Relaxed structures from a DFT study of Sb on As's site at the Ga core of the perfect 60° dislocation in GaAs (F-43m)

They can include metastable forms and reference structures, such as a clean host or a free molecule. Learned potentials proposed many of the starting structures, and made any amorphous part.

The defect in the dipole's cell (As287Ga288Sb), relaxed in r2SCAN:
576
Lattice="18.9511 -19.7375 -0.8986 22.6495 19.7375 0.508 0 0 16.0337" pbc="T T T"
As 24.818 -0.437 -0.233
As 23.013 -3.712 0.011
Ga 18.336 -2.882 -0.003
Ga 25.317 -2.874 0.014
Ga 23.179 -6.175 0.141
As 16.1 -3.755 0.086
As 20.648 -16.86 0.213
Ga 23.027 -16.026 0.209
As 23.19 -13.56 0.237
As 25.606 -10.278 0.231
Ga 20.927 -9.454 0.223
As 20.873 -6.994 0.163
As 27.956 -6.926 0.206
Ga 16.268 -6.195 0.224
As 30.337 -3.442 0.187
Ga 16.129 -16.035 0.272
As 16.277 -13.581 0.33
Ga 25.554 -12.769 0.252
Ga 18.58 -12.741 0.268
As 18.623 -10.286 0.268
Ga 27.952 -9.446 0.27
Ga 30.299 -6.001 0.27
Ga 14.07 -9.476 0.389
As 14.012 -7.055 0.392
Ga 11.643 -3.019 0.419
As 11.138 -0.644 0.386
As 11.785 -10.281 0.515
Ga 32.879 -2.754 0.487
Ga 9.472 -6.369 0.623
As 7.159 -7.047 0.727
As 9.469 -3.987 0.747
As 40.44 -0.44 0.673
Ga 35.939 0.445 0.695
As 33.538 -0.335 0.787
As 36.467 2.87 0.846
Ga 5.168 -2.855 0.878
Ga 32.125 4.012 1.036
Ga 34.444 7.052 0.967
As 5.711 -0.44 1.075
Ga 8.136 0.329 1.069
Ga 1.208 0.441 1.054
As 8.823 2.741 1.139
As 32.123 6.392 1.074
As 29.892 3.139 1.159
Ga 27.558 7.078 1.244
Ga 29.811 10.283 1.166
Ga 11.357 3.445 1.265
As 11.314 5.996 1.25
Ga 13.65 6.915 1.327
As 13.656 9.435 1.276
As 27.519 9.498 1.26
Ga 25.327 13.592 1.341
Ga 25.446 3.741 1.408
As 18.404 6.146 1.407
As 25.312 6.186 1.352
Ga 20.708 6.979 1.403
As 20.667 9.44 1.376
Ga 16.003 10.254 1.354
Ga 22.97 10.28 1.351
As 16.066 12.738 1.364
As 23.024 12.737 1.381
Ga 18.422 13.55 1.399
As 25.5 16.042 1.421
As 14.445 -0.547 1.543
As 16.251 2.83 1.461
As 23.21 2.858 1.502
Ga 18.553 3.681 1.49
As 18.617 16.017 1.458
Ga 20.994 16.862 1.468
As 21.364 -0.444 1.748
Ga 16.674 0.382 1.666
Ga 23.619 0.419 1.73
As 28.279 -0.355 1.762
As 19.519 -3.719 2.024
Ga 21.794 -2.884 1.985
Ga 30.28 0.91 2.013
As 26.604 -3.658 2.061
Ga 14.932 -2.931 2.072
Ga 28.948 -2.769 2.115
Ga 19.54 -16.022 2.226
Ga 22.04 -12.735 2.242
As 22.093 -10.27 2.229
Ga 24.423 -9.455 2.225
As 17.42 -7.015 2.228
As 24.389 -6.979 2.161
Ga 19.698 -6.173 2.159
Ga 26.715 -6.139 2.185
As 17.204 -16.883 2.263
As 19.71 -13.564 2.265
Ga 15.181 -12.729 2.348
As 29.117 -10.323 2.293
Ga 17.483 -9.461 2.277
As 31.475 -6.893 2.307
As 15.199 -10.294 2.377
Ga 12.87 -6.263 2.414
As 12.749 -3.851 2.403
Ga 10.637 -9.516 2.543
Ga 33.853 -6.13 2.455
As 34.014 -3.643 2.505
As 10.612 -7.119 2.601
Ga 36.451 -2.865 2.57
As 36.979 -0.435 2.694
Ga 39.361 0.42 2.684
Ga 6.07 -6.204 2.755
Ga 8.459 -3.095 2.794
Ga 32.567 0.727 2.79
As 6.156 -3.774 2.856
Ga 35.459 3.791 2.867
As 35.538 6.214 2.947
As 33.167 3.088 2.986
As 9.05 -0.729 3.095
As 2.278 -0.417 3.05
Ga 4.655 0.436 3.079
As 5.207 2.863 3.109
Ga 7.655 3.618 3.138
Ga 30.987 7.134 3.102
Ga 28.752 3.918 3.179
As 7.76 6.11 3.162
As 28.71 6.324 3.236
Ga 10.139 6.885 3.233
As 30.959 9.532 3.153
As 12.668 2.701 3.307
As 24.109 9.456 3.348
Ga 12.487 10.313 3.258
Ga 26.388 10.313 3.277
As 26.421 12.747 3.328
Ga 13.146 0.231 3.425
As 26.594 2.917 3.422
Ga 14.988 3.631 3.422
As 14.878 6.116 3.355
As 21.88 6.158 3.411
Ga 17.207 6.956 3.399
Ga 24.157 7.006 3.36
As 17.181 9.432 3.365
Ga 19.507 10.259 3.381
As 19.571 12.725 3.4
Ga 21.899 13.562 3.396
Ga 24.431 16.889 3.442
As 19.764 2.853 3.518
Ga 22.036 3.702 3.49
As 22.095 16.02 3.461
As 17.897 -0.45 3.718
Ga 20.156 0.407 3.709
Ga 27.048 0.502 3.715
As 24.828 -0.432 3.776
As 23.016 -3.71 4.019
Ga 18.335 -2.883 4.006
Ga 25.321 -2.87 4.02
Ga 23.181 -6.174 4.149
As 16.099 -3.756 4.094
As 20.649 -16.86 4.221
Ga 23.028 -16.026 4.217
As 23.19 -13.559 4.246
As 25.607 -10.277 4.239
Ga 20.927 -9.454 4.231
As 20.874 -6.993 4.171
As 27.957 -6.924 4.214
Ga 16.267 -6.196 4.232
As 30.335 -3.438 4.193
Ga 16.124 -16.035 4.28
As 16.275 -13.58 4.338
Ga 25.554 -12.768 4.26
Ga 18.58 -12.741 4.276
As 18.623 -10.286 4.276
Ga 27.952 -9.444 4.278
Ga 30.298 -5.995 4.279
Ga 14.068 -9.479 4.396
As 14.011 -7.058 4.4
Ga 11.644 -3.017 4.428
As 11.138 -0.642 4.395
As 11.784 -10.286 4.522
Ga 32.873 -2.739 4.501
Ga 9.472 -6.366 4.632
As 7.157 -7.039 4.737
As 40.437 -0.44 4.675
As 33.496 -0.314 4.748
Ga 35.913 0.447 4.705
As 9.469 -3.985 4.756
As 36.46 2.87 4.85
Ga 5.168 -2.856 4.887
Ga 32.137 3.974 5.021
Ga 34.442 7.047 4.972
As 5.712 -0.441 5.085
Ga 8.137 0.329 5.078
Ga 1.206 0.442 5.058
As 8.824 2.741 5.148
As 32.128 6.364 5.073
As 29.9 3.118 5.159
Ga 27.549 7.094 5.248
Ga 29.806 10.295 5.176
Ga 11.358 3.446 5.273
As 11.315 5.998 5.258
Ga 13.651 6.917 5.334
As 13.657 9.439 5.283
As 27.514 9.51 5.267
Ga 25.437 3.744 5.418
As 18.406 6.144 5.416
As 25.308 6.19 5.361
Ga 20.71 6.979 5.412
As 20.668 9.44 5.386
Ga 16.001 10.263 5.357
Ga 22.972 10.279 5.361
As 23.025 12.736 5.391
As 16.064 12.752 5.362
Ga 18.423 13.552 5.406
Ga 25.328 13.589 5.351
As 25.501 16.04 5.431
As 16.253 2.83 5.47
As 23.204 2.859 5.51
Ga 18.555 3.679 5.499
As 18.621 16.017 5.467
Ga 20.996 16.862 5.476
As 14.445 -0.547 5.551
Ga 16.674 0.382 5.675
Ga 23.615 0.419 5.733
As 21.361 -0.444 5.753
As 28.278 -0.357 5.774
As 19.518 -3.719 6.032
Ga 21.793 -2.884 5.992
As 26.604 -3.658 6.07
Ga 14.932 -2.931 6.08
Ga 28.948 -2.772 6.125
Ga 30.268 0.911 6.082
Ga 19.539 -16.023 6.232
As 22.093 -10.27 6.238
Ga 24.423 -9.456 6.233
As 17.42 -7.015 6.236
As 24.388 -6.979 6.169
Ga 19.698 -6.173 6.167
Ga 26.715 -6.139 6.193
As 17.203 -16.883 6.27
As 19.71 -13.565 6.272
Ga 22.04 -12.735 6.25
As 29.117 -10.323 6.301
Ga 17.483 -9.461 6.285
As 31.475 -6.892 6.313
Ga 15.18 -12.729 6.357
As 15.198 -10.295 6.385
Ga 12.87 -6.263 6.422
As 12.749 -3.851 6.411
Ga 10.637 -9.516 6.549
Ga 33.854 -6.13 6.46
As 34.016 -3.644 6.507
As 10.612 -7.119 6.609
Ga 36.453 -2.864 6.577
As 36.981 -0.434 6.691
Ga 39.361 0.42 6.684
Ga 6.07 -6.203 6.767
Ga 8.459 -3.095 6.803
Ga 32.579 0.733 6.789
As 6.156 -3.774 6.867
Ga 35.461 3.792 6.874
As 33.169 3.092 6.995
As 35.538 6.214 6.955
As 9.05 -0.729 7.105
As 2.276 -0.416 7.056
Ga 4.653 0.436 7.087
As 5.207 2.863 7.117
Ga 7.655 3.618 7.147
Ga 30.988 7.131 7.093
Ga 28.74 3.932 7.161
As 7.76 6.109 7.17
As 28.706 6.334 7.23
Ga 10.139 6.885 7.241
As 30.96 9.53 7.154
As 12.668 2.701 7.315
Ga 12.487 10.313 7.266
Ga 26.389 10.31 7.292
As 26.422 12.745 7.34
Ga 13.145 0.231 7.433
As 26.59 2.914 7.425
Ga 14.988 3.63 7.43
As 14.878 6.116 7.362
As 21.881 6.157 7.421
Ga 17.206 6.958 7.405
Ga 24.158 7.007 7.371
As 17.18 9.434 7.368
As 24.11 9.456 7.358
Ga 19.507 10.26 7.389
As 19.57 12.726 7.408
Ga 21.898 13.562 7.404
As 19.765 2.853 7.529
Ga 22.037 3.701 7.501
As 22.095 16.02 7.471
Ga 24.431 16.89 7.45
As 17.899 -0.449 7.727
Ga 20.159 0.407 7.719
Ga 27.03 0.494 7.717
As 24.813 -0.437 7.78
As 23.013 -3.712 8.027
Ga 18.336 -2.882 8.014
Ga 25.317 -2.873 8.028
As 16.1 -3.756 8.102
As 20.647 -16.86 8.229
Ga 23.027 -16.026 8.225
As 25.606 -10.278 8.247
Ga 20.927 -9.455 8.239
As 20.872 -6.994 8.179
As 27.956 -6.926 8.221
Ga 16.268 -6.195 8.24
Ga 23.179 -6.175 8.157
As 30.338 -3.442 8.199
Ga 16.126 -16.035 8.288
As 16.276 -13.581 8.346
As 23.189 -13.56 8.254
Ga 25.554 -12.769 8.269
Ga 18.58 -12.741 8.284
As 18.623 -10.286 8.284
Ga 27.952 -9.446 8.287
Ga 30.299 -6.001 8.287
Ga 14.069 -9.477 8.404
As 14.011 -7.056 8.409
Ga 11.643 -3.019 8.437
As 11.138 -0.643 8.404
As 11.784 -10.282 8.53
Ga 32.88 -2.752 8.507
Ga 9.472 -6.369 8.641
As 7.159 -7.047 8.746
As 40.435 -0.438 8.679
As 33.532 -0.332 8.72
Ga 35.933 0.444 8.708
As 9.469 -3.987 8.765
Ga 5.168 -2.855 8.896
As 36.464 2.869 8.856
Ga 32.123 4.002 9.016
Ga 34.442 7.051 8.979
As 5.711 -0.44 9.093
Ga 8.136 0.328 9.086
Ga 1.204 0.441 9.065
As 29.875 3.164 9.149
As 32.123 6.385 9.074
As 8.823 2.741 9.156
Ga 29.81 10.284 9.185
Ga 11.357 3.445 9.281
As 11.314 5.996 9.266
Ga 13.65 6.915 9.342
Ga 27.558 7.079 9.262
As 13.656 9.435 9.289
As 27.519 9.498 9.279
Ga 25.443 3.743 9.427
As 18.404 6.146 9.424
As 25.311 6.188 9.371
Ga 20.709 6.979 9.42
As 20.667 9.44 9.394
Ga 16.002 10.257 9.362
Ga 22.97 10.28 9.37
As 16.065 12.743 9.364
As 23.024 12.736 9.399
Ga 18.421 13.552 9.414
Ga 25.327 13.591 9.36
As 25.5 16.042 9.439
As 16.252 2.83 9.478
As 23.21 2.858 9.52
Ga 18.554 3.681 9.507
As 18.616 16.019 9.478
Ga 20.994 16.863 9.485
As 14.445 -0.547 9.56
Ga 16.674 0.382 9.683
Ga 23.619 0.418 9.746
As 21.364 -0.444 9.765
As 28.252 -0.366 9.774
As 19.519 -3.719 10.041
Ga 21.794 -2.884 10.002
Ga 30.232 0.925 9.954
As 26.598 -3.663 10.077
Ga 14.932 -2.932 10.089
Ga 28.941 -2.782 10.122
Ga 19.539 -16.023 10.241
As 22.091 -10.271 10.246
Ga 24.421 -9.458 10.241
As 17.42 -7.015 10.245
As 24.386 -6.982 10.177
Ga 19.698 -6.173 10.176
Ga 26.712 -6.145 10.2
As 17.203 -16.882 10.279
As 19.71 -13.564 10.281
Ga 22.039 -12.736 10.258
As 29.115 -10.328 10.309
Ga 17.483 -9.46 10.294
As 31.472 -6.904 10.321
Ga 15.179 -12.729 10.363
As 15.198 -10.294 10.393
Ga 12.869 -6.264 10.431
As 12.748 -3.852 10.419
Ga 33.854 -6.147 10.46
As 34.008 -3.671 10.516
Ga 10.637 -9.519 10.559
As 10.612 -7.121 10.617
Ga 36.447 -2.867 10.593
As 36.986 -0.433 10.705
Ga 39.365 0.419 10.692
Ga 32.51 0.767 10.665
Ga 6.071 -6.205 10.773
Ga 8.459 -3.095 10.811
As 6.156 -3.775 10.874
Ga 35.453 3.791 10.873
As 33.156 3.099 10.977
As 35.537 6.213 10.96
As 9.049 -0.729 11.113
As 2.274 -0.416 11.064
Ga 4.652 0.436 11.095
As 5.205 2.862 11.125
Ga 30.992 7.123 11.11
Ga 7.653 3.616 11.155
Ga 28.754 3.909 11.197
As 7.758 6.107 11.179
Ga 10.138 6.882 11.249
As 30.961 9.523 11.167
As 12.667 2.701 11.324
As 28.714 6.317 11.252
Ga 12.485 10.306 11.273
Ga 26.389 10.31 11.298
As 26.422 12.744 11.347
Ga 13.145 0.231 11.442
As 26.593 2.914 11.44
Ga 14.987 3.631 11.439
As 14.877 6.116 11.37
As 21.881 6.157 11.429
Ga 17.205 6.959 11.414
Ga 24.159 7.006 11.38
As 17.178 9.435 11.377
As 24.11 9.455 11.366
Ga 19.506 10.259 11.397
As 19.568 12.725 11.416
Ga 21.897 13.562 11.413
As 19.765 2.854 11.536
Ga 22.038 3.701 11.509
As 22.095 16.021 11.478
Ga 24.431 16.89 11.459
As 17.898 -0.449 11.735
Ga 20.157 0.407 11.727
Ga 27.047 0.5 11.738
As 24.826 -0.434 11.795
As 23.015 -3.711 12.036
Ga 18.335 -2.883 12.023
Ga 25.32 -2.871 12.038
As 16.099 -3.757 12.111
As 20.647 -16.86 12.237
Ga 23.026 -16.028 12.233
Ga 20.928 -9.453 12.248
As 20.874 -6.993 12.188
As 27.943 -6.944 12.231
Ga 16.267 -6.196 12.249
Ga 23.18 -6.174 12.166
As 30.296 -3.495 12.208
Ga 16.133 -16.023 12.297
As 23.187 -13.562 12.262
Ga 25.551 -12.774 12.277
Ga 18.583 -12.738 12.293
As 18.624 -10.283 12.293
As 25.601 -10.285 12.256
Ga 27.945 -9.458 12.295
Ga 30.281 -6.034 12.296
As 16.279 -13.573 12.355
Ga 14.068 -9.481 12.413
As 14.011 -7.059 12.417
Ga 11.643 -3.018 12.445
As 11.138 -0.643 12.413
As 11.783 -10.289 12.539
Ga 32.804 -2.876 12.513
Ga 9.473 -6.368 12.649
As 40.435 -0.438 12.69
Ga 35.986 0.482 12.732
As 7.159 -7.045 12.753
As 9.469 -3.987 12.773
Sb 33.421 -0.319 12.794
Ga 5.167 -2.856 12.904
As 36.469 2.898 12.866
Ga 32.134 3.963 13.032
Ga 34.442 7.042 12.988
As 5.709 -0.441 13.101
Ga 8.135 0.328 13.095
Ga 1.204 0.441 13.074
As 32.129 6.355 13.087
As 8.822 2.74 13.165
As 29.904 3.099 13.175
Ga 29.81 10.286 13.192
Ga 11.357 3.445 13.29
As 11.314 5.996 13.275
Ga 27.556 7.084 13.27
As 13.655 9.436 13.3
As 27.518 9.502 13.286
Ga 25.444 3.741 13.441
As 18.404 6.147 13.432
As 25.312 6.187 13.379
Ga 13.65 6.915 13.351
Ga 20.709 6.979 13.429
As 20.667 9.44 13.402
Ga 16.001 10.26 13.373
Ga 22.97 10.28 13.378
As 16.06 12.746 13.379
As 23.024 12.736 13.407
Ga 18.419 13.548 13.423
Ga 25.327 13.59 13.368
As 25.5 16.041 13.447
As 16.252 2.83 13.486
As 23.209 2.858 13.529
Ga 18.554 3.681 13.515
As 18.622 16.014 13.484
Ga 20.997 16.863 13.492
As 14.445 -0.547 13.568
Ga 16.674 0.382 13.692
As 21.363 -0.444 13.772
As 28.282 -0.369 13.791
Ga 23.617 0.419 13.754
As 19.519 -3.719 14.049
Ga 21.794 -2.884 14.01
As 26.599 -3.663 14.088
Ga 14.932 -2.932 14.097
As 24.386 -6.982 14.187
Ga 19.698 -6.173 14.184
Ga 26.712 -6.145 14.212
Ga 28.945 -2.786 14.15
Ga 30.235 0.928 14.2
As 17.205 -16.883 14.287
Ga 19.54 -16.023 14.25
As 19.71 -13.564 14.29
Ga 22.04 -12.736 14.268
As 22.091 -10.271 14.255
As 29.115 -10.328 14.319
Ga 17.483 -9.46 14.303
Ga 24.421 -9.458 14.25
As 17.42 -7.014 14.253
As 31.473 -6.905 14.333
Ga 15.181 -12.727 14.375
As 15.199 -10.293 14.403
Ga 12.869 -6.264 14.439
As 12.749 -3.852 14.428
Ga 33.857 -6.155 14.492
As 34.01 -3.681 14.53
Ga 10.637 -9.519 14.566
As 10.612 -7.122 14.625
Ga 36.449 -2.871 14.59
As 37.002 -0.439 14.72
Ga 39.375 0.417 14.711
Ga 6.07 -6.205 14.782
Ga 8.459 -3.095 14.819
As 6.156 -3.775 14.883
Ga 35.466 3.794 14.902
Ga 32.503 0.81 14.994
As 33.16 3.137 15.037
As 35.538 6.217 14.974
As 9.049 -0.729 15.121
As 2.273 -0.415 15.074
Ga 4.651 0.436 15.104
As 5.205 2.863 15.134
Ga 30.992 7.12 15.114
Ga 7.653 3.616 15.164
Ga 28.762 3.913 15.19
As 7.758 6.107 15.187
As 30.962 9.521 15.172
As 12.667 2.701 15.332
As 28.713 6.318 15.255
Ga 10.138 6.882 15.259
Ga 12.485 10.306 15.285
Ga 26.389 10.309 15.306
Ga 13.145 0.231 15.45
As 26.602 2.909 15.446
Ga 14.987 3.631 15.447
As 14.877 6.116 15.379
As 21.881 6.157 15.437
Ga 17.205 6.959 15.423
Ga 24.159 7.006 15.387
As 17.178 9.435 15.387
As 24.11 9.455 15.374
Ga 19.505 10.259 15.406
As 19.568 12.725 15.424
As 26.422 12.744 15.355
Ga 21.897 13.563 15.421
As 19.765 2.854 15.545
Ga 22.038 3.701 15.517
As 22.095 16.021 15.487
Ga 24.43 16.891 15.467
As 17.899 -0.449 15.743
Ga 20.159 0.408 15.736
Ga 27.039 0.486 15.739
